DFT results

MS2 gives nitrogen on the oxygen site (NO) in α-quartz O2Si (P3121) (5.56% N) a calculated widest gap in the density of states around E_F of 3.655 eV and a calculated energy separation between the highest filled and lowest empty states of 1.814 eV. Experiment gives undoped O2Si (quartz, P3121) a band gap of 9.0 eV (approximate).
HSE06 gives a neutral H interstitial in WO3 (Cmcm) (32-atom cell) a calculated widest gap in the density of states around E_F of 2.284 eV, a calculated energy separation between the highest filled and lowest empty states of 2.284 eV, a total spin moment per cell of 1 μB and a largest single-site spin moment (m_max) of 0.818 μB. In experiments on undoped WO3 (monoclinic I (γ-WO3), P21/c), the band gap is 2.71 eV (powder, quasi-cubic crystals, mixed {002}, {200}, {020} facets).
GGA-PBE predicts that a neutral Ge vacancy (site 1 of 2) in Ge5SiN8 (I-4) (28-atom cell) has a calculated widest gap in the density of states around E_F of 1.099 eV and a calculated energy separation between the highest filled and lowest empty states of 0.096 eV.
r²SCAN gives magnesium on the strontium site (MgSr) in calcite-type CO3Sr (R-3c) (1 in 8) a calculated widest gap in the density of states around E_F of 5.004 eV and a calculated energy separation between the highest filled and lowest empty states of 5.004 eV.
GGA-PBEsol predicts that a neutral silicon monovacancy (VSi) in Ge2N4Si (Cc) (28-atom cell) has a calculated widest gap in the density of states around E_F of 1.764 eV and a calculated energy separation between the highest filled and lowest empty states of 0.000 eV.
GFN1-xTB (tight binding) gives S substituting for Se (site 3 of 4) in W3MoSe8 (Pmm2) (1 in 16) a calculated widest gap in the density of states around E_F of 1.234 eV and a calculated energy separation between the highest filled and lowest empty states of 1.234 eV.
PBE0@PBE gives a neutral silicon monovacancy (VSi) (site 2 of 2) in ordered Ge0.5Si2.5N4 (I-4) (56-atom cell) a calculated widest gap in the density of states around E_F of 3.213 eV, a calculated energy separation between the highest filled and lowest empty states of 2.223 eV, a total spin moment per cell of 4 μB and a largest single-site spin moment (m_max) of 0.202 μB.
HSE06@PBE predicts that neutral selenium on the sulfur site (SeS) in SSe2Y2 (P-6m2) (under -1% of biaxial strain in the (0001) plane (on the ordered crystal's own axes), 35-atom cell) has a calculated widest gap in the density of states around E_F of 1.777 eV and a calculated energy separation between the highest filled and lowest empty states of 1.777 eV.
HSE06@PBE predicts that mercury on the aluminum site (HgAl) in Al2AsO8P (I-4) (1 in 4) has a calculated widest gap in the density of states around E_F of 3.713 eV, a calculated energy separation between the highest filled and lowest empty states of 1.353 eV, a total spin moment per cell of 1 μB and a largest single-site spin moment (m_max) of 0.177 μB.
LDA (VWN) gives ordered Hf0.5Ti0.5O2 (Pmma) a calculated widest gap in the density of states around E_F of 1.949 eV and a calculated energy separation between the highest filled and lowest empty states of 1.949 eV. In the lab, Hf0.5Ti0.5O2 (orthorhombic, Pbcn) shows an optical gap of 3.42 eV (nanostructure, nanocrystalline sputtered film, allowed indirect transition, optical transmission).
GGA-PBEsol predicts that BeHg3Zn2S6 (Cm) has a calculated widest gap in the density of states around E_F of 0.504 eV and a calculated energy separation between the highest filled and lowest empty states of 0.504 eV.
r²SCAN gives AlAsBN (Cm) (under -1.5% of biaxial strain in the (10-10) plane (on the ordered crystal's own axes)) a calculated widest gap in the density of states around E_F of 0.427 eV and a calculated energy separation between the highest filled and lowest empty states of 0.427 eV.
PBE0 gives Zn2SSe (R3m) a calculated widest gap in the density of states around E_F of 3.260 eV and a calculated energy separation between the highest filled and lowest empty states of 3.260 eV.
LDA predicts that a neutral H interstitial in Sn2GeSiO8 (Cmmm) (24-atom cell) has a calculated widest gap in the density of states around E_F of 0.911 eV and a calculated energy separation between the highest filled and lowest empty states of 0.000 eV.
HSE06 predicts that a neutral sulfur monovacancy (VS) in MgSSe2Sn2 (P-3m1) (24-atom cell) has a calculated widest gap in the density of states around E_F of 0.640 eV and a calculated energy separation between the highest filled and lowest empty states of 0.640 eV.
GFN1-xTB (tight binding) gives germanium on the boron site (GeB) in cubic AsB (F-43m) (1 in 27) a calculated widest gap in the density of states around E_F of 1.153 eV and a calculated energy separation between the highest filled and lowest empty states of 0.000 eV. Measurements on undoped AsB (zincblende, F-43m) find a band gap of 1.82 eV.
r²SCAN gives a neutral native indium interstitial (In_i) in InP2S7Tl (C2) (33-atom cell) a calculated widest gap in the density of states around E_F of 1.591 eV and a calculated energy separation between the highest filled and lowest empty states of 0.000 eV.
GGA-PBEsol gives a neutral strontium monovacancy (v_Sr) in GaO6Sr2V (Fm-3m) (40-atom cell) a calculated widest gap in the density of states around E_F of 1.544 eV and a calculated energy separation between the highest filled and lowest empty states of 0.000 eV.
BLYP gives niobium on the titanium site (NbTi) in LaLiO6Ti2 (Pmm2) (1 in 8) (remark: doubtful: the moment doesn't fit the electron count, so bands are partly filled on this k-mesh) a calculated widest gap in the density of states around E_F of 1.968 eV and a calculated energy separation between the highest filled and lowest empty states of 0.000 eV.
vdW-DF predicts that N substituting for O (3-fold site) in K3NbO8 (I-42m) (1 in 16) has a calculated widest gap in the density of states around E_F of 1.458 eV and a calculated energy separation between the highest filled and lowest empty states of 1.458 eV.
PBE0 predicts that As5In6P (P3m1) has a calculated widest gap in the density of states around E_F of 1.214 eV and a calculated energy separation between the highest filled and lowest empty states of 1.214 eV.
vdW-DF-cx predicts that a neutral W-on-Mo antisite (site 2 of 2) in WMo3Te8 (Imm2) (24-atom cell) has a calculated widest gap in the density of states around E_F of 0.763 eV and a calculated energy separation between the highest filled and lowest empty states of 0.763 eV.
PBE0 predicts that tin on the gallium site (SnGa) in Ga2S2Te (I41md) (1 in 12) (remark: doubtful) has a calculated widest gap in the density of states around E_F of 1.449 eV.
HSE06 gives a neutral O vacancy (next to 1 O, 2 Si and 1 Sn) in SnGeSi2O8 (Cmmm) (24-atom cell) a calculated widest gap in the density of states around E_F of 3.551 eV and a calculated energy separation between the highest filled and lowest empty states of 3.551 eV.
RPBE predicts that S2Sn (Fd-3m) has a calculated widest gap in the density of states around E_F of 1.294 eV and a calculated energy separation between the highest filled and lowest empty states of 1.294 eV. Measurements on S2Sn (2H, P-3m1) find a band gap of 2.2 eV (indirect).
HSE06@PBE predicts that neutral antimony on the arsenic site (SbAs) in ordered AlAs0.25Sb0.75 (I-42m) (32-atom cell) has a calculated widest gap in the density of states around E_F of 1.633 eV and a calculated energy separation between the highest filled and lowest empty states of 1.633 eV.
GGA-PBE gives CdMgO3Zn (Imm2) a calculated widest gap in the density of states around E_F of 0.804 eV and a calculated energy separation between the highest filled and lowest empty states of 0.804 eV.
HSE06@PBE predicts that nitrogen on the oxygen site (NO) in ilmenite-type AsLiO3 (1 in 24) has a calculated widest gap in the density of states around E_F of 3.228 eV, a calculated energy separation between the highest filled and lowest empty states of 3.228 eV, a total spin moment per cell of 1 μB and a largest single-site spin moment (m_max) of 0.303 μB.
HSE06@PBE gives Sn3GeO8 (Cmmm) a calculated widest gap in the density of states around E_F of 2.398 eV and a calculated energy separation between the highest filled and lowest empty states of 2.398 eV.
LDA predicts that tetragonal perovskite KNbO3 (under +2.25% of biaxial strain in the (001) plane) has a calculated widest gap in the density of states around E_F of 1.424 eV and a calculated energy separation between the highest filled and lowest empty states of 1.424 eV.
HSE06@PBE gives In5GaSe5S (P3m1) a calculated widest gap in the density of states around E_F of 0.908 eV and a calculated energy separation between the highest filled and lowest empty states of 0.908 eV.
HSE06@PBE gives tellurium on the chlorine site (TeCl) (site 4 of 4) in ordered Hf0.5Zr0.5Cl4 (P1) (1 in 24) a calculated widest gap in the density of states around E_F of 1.794 eV, a calculated energy separation between the highest filled and lowest empty states of 1.737 eV, a total spin moment per cell of 1 μB and a largest single-site spin moment (m_max) of 0.357 μB.